First-principles data

Formula & Space group & Theory & Remark & Result \\
\hline
BGaAl3As5 & Imm2, orthorhombic & PBEsol & - & lowest zone-centre optic mode frequency (negative when imaginary) 60.51 cm⁻¹ \\
Mn5Si & Cmmm & r²SCAN & doubtful & magnetization M 0.43 Bohr magnetons per atom \\
FrAgS & Cmcm, orthorhombic & HISS+SOC & - & theoretical energy band gap 3.00 eV \\
MgGaAlSeS2Te & P1, triclinic & PBEsol & - & CBM effective mass 0.26 m₀ \\